First-principles data

- PrCrO3 [R-3c]: HSE06 hybrid DFT net spin moment 1.0 μB per atom